{"formula": "Zn8Sn3GeO16", "sg": "Cm", "xc": "r2SCAN", "energy of mixing from Zn2GeO4 and Zn2SnO4 in the Imma structure [meV/atom]": 0.847}